{"formula": "thermal ALD of CuAl2 on Al-terminated θ-CuAl2(001) from Cu(hfac)2, then Al(CH3CH(CH2)CH3)3", "case": "doses: 10 Pa for 2 s then 100 Pa for 10 s, with 5 s purges, hfac: hexafluoroacetylacetonate", "xc": "a mean-field microkinetic model on rev-vdW-DF2 (worse than guessing on published processes)", "remark": "this model missed its lab check; the precursor already loosens a ligand as it lands; the model has no sink for the precursor's carbon, so any that stays limits growth; saturation is unsure, as dense layers rebuild the surface; no growth of CuAl2, with solid C favoured; that may be false, as this functional puts deposition too far uphill; the co-reactant alone keeps depositing its own metal", "net Al growth per cycle at 200 °C [atoms/nm²]": 0.00, "net Cu growth per cycle at 200 °C [atoms/nm²]": 0.00}